At the ωB97M-V//r2SCAN+rVV10 level, the reaction Hf(hfac)2* + 2 F* → Hf vacancy + HfF2(hfac)2(g) at a top Hf atom (originally bonded to 6 F) on HfF4(-111) (1.78 nm² cell) (remark: not checked against measurements) shows an energy change on desorption of the etch product of 3.43 eV.

According to rev-vdW-DF2//r2SCAN+rVV10, the reaction ZrBr2* + 2 F* → Zr vacancy + ZrF2Br2(g) at a top Zr atom (originally bonded to 6 F) on glassy ZrF<sub>4</sub> (1.39 nm² slab cell) (remark: not checked against measurements; one site of one small amorphous model) has an energy change on desorption of the etch product of 1.94 eV.

According to RPBE//r2SCAN+rVV10, the reaction Sc(PEt3)2* + 3 F* → Sc vacancy + ScF3(PEt3)2(g) at a top Sc atom (originally bonded to 5 F) on ScF3(100) at its fivefold site (1.62 nm² cell) (remark: not checked against measurements; a state may be metastable; includes a rearrangement of the surface; the vacancy's form may be peculiar to r2SCAN+rVV10) has an energy change on desorption of the etch product of 0.71 eV.

At the rev-vdW-DF2//r2SCAN+rVV10 level, the reaction Al(OiPr)3* → Al(OiPr)3(g) at the added Al atom (originally bonded to 5 F) on α-AlF<sub>3</sub>(01-12) carrying one AlF<sub>3</sub> adspecies (1.92 nm² slab cell) (remark: not checked against measurements) shows an energy change on desorption of the etch product of 4.20 eV.

At the RPBE//r2SCAN+rVV10 level, the reaction Hf(NMe2)3* + F* → Hf vacancy + HfF(NMe2)3(g) at a top Hf atom (originally bonded to 6 F; already out on the surface, 6.3 Å from its lattice site) on fluorinated (-111) surface of monoclinic HfO<sub>2</sub> with 18.3 F atoms per nm² (for a reconstructed variant of the surface, lateral cell area 1.31 nm²) (remark: not checked against measurements; the last uptake includes an O atom's return to its site; the surface has many rebuilt forms, and lower ones may exist; the surface is metastable, as it has a lower form) shows an energy change on desorption of the etch product of 0.53 eV.

At the rev-vdW-DF2//r2SCAN+rVV10 level, the reaction Hf(SCH3)4* → Hf vacancy + Hf(SCH3)4(g) at a top Hf atom (originally bonded to 4 O and 3 Cl) on chlorinated monoclinic HfO<sub>2</sub>(-111) surface at a Cl coverage of 9.2 nm⁻² (1.31 nm² slab cell) (remark: not checked against measurements; includes the strain of a crowded layer; may include a rearrangement of the surface) shows an energy change on desorption of the etch product of 2.50 eV.

At the RPBE//r2SCAN+rVV10 level, the reaction YI2* + F* → Y vacancy + YFI2(g) at a top Y atom (originally bonded to 3 O and 3 F) on fluorinated Y<sub>2</sub>O<sub>3</sub>(111) surface of the bixbyite phase at a F coverage of 3.1 nm⁻² (1.94 nm² slab cell) (remark: not checked against measurements; a state may be metastable) shows an energy change on desorption of the etch product of 5.41 eV.

At the r2SCAN+rVV10 level, the reaction Sr(acnac)2* → Sr vacancy + Sr(acnac)2(g) (acnac = 4-iminopent-2-en-2-olate) at a top Sr atom (originally bonded to 7 F) on SrF<sub>2</sub> (111) surface (1.29 nm² slab cell) (remark: not checked against measurements) shows an energy change on desorption of the etch product of 5.02 eV.

According to HSE06-D3(BJ)//r2SCAN+rVV10, the reaction In(DME)* + 3 F* → In vacancy + InF3(DME)(g) (DME = 1,2-dimethoxyethane) at a top In atom (originally bonded to 6 F) on InF<sub>3</sub> (01-12) surface (1.17 nm² slab cell) (remark: not checked against measurements) has an energy change on desorption of the etch product of 4.42 eV.

At the r2SCAN+rVV10 level, the reaction Hf(DME)* + 4 F* → Hf vacancy + HfF4(DME)(g) (DME = 1,2-dimethoxyethane) at a top Hf atom (originally bonded to 6 F) on HfF4(100) (1.52 nm² cell) (remark: not checked against measurements) shows an energy change on desorption of the etch product of 4.21 eV.

According to ωB97M-V//r2SCAN+rVV10, the reaction La(dmpe)* + 3 Cl* → La vacancy + LaCl3(dmpe)(g) (dmpe = 1,2-bis(dimethylphosphino)ethane) at a top La atom (originally bonded to 8 Cl) on LaCl<sub>3</sub> (10-10) surface (1.96 nm² slab cell) (remark: not checked against measurements) has an energy change on desorption of the etch product of 5.76 eV.

According to rev-vdW-DF2//r2SCAN+rVV10, the reaction Ni(hfac)2* → Ni vacancy + Ni(hfac)2(g) at a top Ni atom (originally bonded to 5 F) on NiF<sub>2</sub> (110) surface (1.20 nm² slab cell) (remark: not checked against measurements; a structure isn't fully relaxed; another spin state is close in energy; crowded by its periodic images) has an energy change on desorption of the etch product of 2.02 eV.

According to HSE06-D3(BJ)//r2SCAN+rVV10, the reaction Cu(CO)2* + Cl* → Cu vacancy + CuCl(CO)2(g) at a top Cu atom (originally bonded to 3 Cl) on CuCl (110) surface (1.60 nm² slab cell) (remark: not checked against measurements; a state may be metastable; the whole slab distorted, so it may not be the real surface) has an energy change on desorption of the etch product of 1.67 eV.

At the r2SCAN+rVV10 level, the reaction Y(hfac)2* + F* → YF(hfac)2(g) at the added Y atom (originally bonded to 6 F) on YF<sub>3</sub>(010) with an extra YF<sub>3</sub> formula unit (1.66 nm² slab cell) (remark: not checked against measurements) shows an energy change on desorption of the etch product of 2.91 eV.

At the RPBE//r2SCAN+rVV10 level, the reaction In(PEt3)* + 3 F* → In vacancy + InF3(PEt3)(g) at a top In atom (originally bonded to 3 O and 3 F) on fluorinated In<sub>2</sub>O<sub>3</sub>(111) surface of the bixbyite phase at a F coverage of 3.4 nm⁻² (1.78 nm² slab cell) (remark: not checked against measurements; a state may be metastable) shows an energy change on desorption of the etch product of 2.28 eV.

At the rev-vdW-DF2//r2SCAN+rVV10 level, the reaction Hf(C2H5)4* → Hf vacancy + Hf(C2H5)4(g) at a top Hf atom (originally bonded to 6 F) on glassy HfOF<sub>2</sub> (1.39 nm² slab cell) (remark: not checked against measurements; one site of one small amorphous model) shows an energy change on desorption of the etch product of 1.70 eV.

At the r2SCAN+rVV10 level, the reaction FeI* + Cl* → Fe vacancy + FeClI(g) at a top Fe atom (originally bonded to 5 Cl) on FeCl<sub>2</sub> (10-14) surface (1.50 nm² slab cell) (remark: not checked against measurements; includes a rearrangement of the surface; the vacancy's form may be peculiar to r2SCAN+rVV10) shows an energy change on desorption of the etch product of 2.38 eV.

At the ωB97M-V//r2SCAN+rVV10 level, the reaction Sn(CH3COO)* + 3 F* → Sn vacancy + SnF3(CH3COO)(g) at a top Sn atom (originally bonded to 6 F) on SnF<sub>4</sub> (001) surface (1.65 nm² slab cell) (remark: not checked against measurements) shows an energy change on desorption of the etch product of 4.25 eV.

According to ωB97M-V//r2SCAN+rVV10, the reaction Ag(TMEDA)* + Cl* → Ag vacancy + AgCl(TMEDA)(g) (TMEDA = tetramethylethylenediamine) at a top Ag atom (originally bonded to 4 Cl) on AgCl(100) (1.81 nm² cell) (remark: not checked against measurements; the whole slab distorted, so it may not be the real surface) has an energy change on desorption of the etch product of 3.00 eV.

At the r2SCAN+rVV10 level, the reaction Ga(TMEDA)* + 3 F* → GaF3(TMEDA)(g) (TMEDA = tetramethylethylenediamine) at the added Ga atom (originally bonded to 6 F) on GaF<sub>3</sub>(01-12) with an extra GaF<sub>3</sub> formula unit (2.01 nm² slab cell) (remark: not checked against measurements) shows an energy change on desorption of the etch product of 3.83 eV.

According to HSE06-D3(BJ)//r2SCAN+rVV10, the reaction Pd(en)* + 2 Cl* → Pd vacancy + PdCl2(en)(g) (en = ethylenediamine) at a top Pd atom (originally bonded to 4 Cl) on α-PdCl2(110) (1.55 nm² cell) (remark: not checked against measurements) has an energy change on desorption of the etch product of 3.88 eV.

At the HSE06-D3(BJ)//r2SCAN+rVV10 level, the reaction Al(acnac)* + 2 F* → Al vacancy + AlF2(acnac)(g) (acnac = 4-iminopent-2-en-2-olate) at a top Al atom (originally bonded to 3 F and 3 O) on fluorinated α-Al2O3(0001), with 10.2 F per nm² (in a rebuilt form of the surface, 1.37 nm² cell) (remark: not checked against measurements; the surface has many rebuilt forms, and lower ones may exist) shows an energy change on desorption of the etch product of 5.47 eV.

At the rev-vdW-DF2//r2SCAN+rVV10 level, the reaction FeCl* + 2 F* → Fe vacancy + FeF2Cl(g) at a top Fe atom (originally bonded to 5 F) on FeF<sub>3</sub>(01-12) slab at its fivefold-coordinated site (1.33 nm² slab cell) (remark: not checked against measurements; a state may be metastable) shows an energy change on desorption of the etch product of 3.62 eV.

According to rev-vdW-DF2//r2SCAN+rVV10, the reaction Cu(acnac)* + Cl* → Cu vacancy + CuCl(acnac)(g) (acnac = 4-iminopent-2-en-2-olate) at a top Cu atom (originally bonded to 4 Cl) on CuCl2(001) (1.67 nm² cell) (remark: not checked against measurements; a lower magnetic state may exist; its electronic state is in doubt) has an energy change on desorption of the etch product of 2.04 eV.